DFT results

| compound | symmetry | method | remark | E<sub>f</sub> [eV per atom] |
|---|---|---|---|---|
| Ga<sub>7</sub>P<sub>6</sub>As | R3m | PET-MAD-S 1.6 (machine-learned potential) | - | -0.51 |
| MgCdCu<sub>2</sub>O<sub>4</sub> | P3m1 | SevenNet-0 (machine-learned potential) | - | -1.10 |
| Cr<sub>2</sub>Cl<sub>5</sub> | C2/c | PBE | - | -0.97 |
| Ga3AsSb2 | P3m1 | PBEsol | - | -0.14 |
| MgHgZn<sub>2</sub>O<sub>4</sub> | P3m1 | PBEsol | - | -1.61 |
| Zr3Ge2SiN8 | Pm | AM05 | - | -0.95 |
| BaCdFeH6 | F-43m | PBEsol | - | -0.19 |
| AuAgGa<sub>6</sub> | R-3m | r2SCAN+rVV10 | doubtful: it includes the strain energy of another functional's geometry | 0.08 |
| La<sub>2</sub>ScLuO<sub>6</sub> | Pm | r2SCAN | doubtful: it includes the strain energy of another functional's geometry | -3.80 |
| W3PtSi5 | Imm2 | PBE | - | -0.15 |
| GaAlAs<sub>2</sub> | F-43m | PBEsol | - | -0.37 |
| Ag<sub>6</sub>InBi | Pmm2 | PBEsol | doubtful: it includes the strain energy of another functional's geometry | 0.01 |